{"formula": "ordered Mg₀.₈Cd₀.₂S", "sg": "P3m1", "xc": "DFT (r2SCAN)", "formation energy relative to the convex hull [meV/atom]": 21, "energy of cohesion [eV per atom]": 3.75, "ρ [g/cc]": 2.65}
{"formula": "ordered Cd₀.₁₂₅Zn₀.₈₇₅Se", "sg": "F-43m", "case": "selenium-on-cadmium antisite", "xc": "DD-RSH-CAM", "(1-/2-) charge transition level above the VBM [eV]": 2.34, "(1-/2-) charge transition level below the CBM [eV]": 0.48}
{"formula": "Ba₃Zr₂TiO₉", "sg": "P-3m1", "case": "(10-10) facet, terminated by half a plane of O over BaTiO, from the bulk band edges", "xc": "DFT (r2SCAN)", "ionization potential (IP) [eV]": 6.06}
{"formula": "Sr₁₀Bi₄O₃", "sg": "I4/mmm", "case": "(001) facet, terminated by Sr₂O over SrBi", "xc": "r²SCAN+rVV10", "E_vac − EF [eV]": 3.03}